Simulation summary

crystal  space group  system  functional  nearest-neighbour Er–N distance, charge state +1 [Å]  magnitude of the Er displacement from its lattice site for defect charge +1 [Å]  nearest-neighbour Er–N distance, charge state 0 [Å]  magnitude of the Er displacement from its lattice site for defect charge 0 [Å]
YAl3N4  Cm  Er on Y's site, an ordered alloy  DD-RSH-CAM  2.13  0.10  2.12  0.00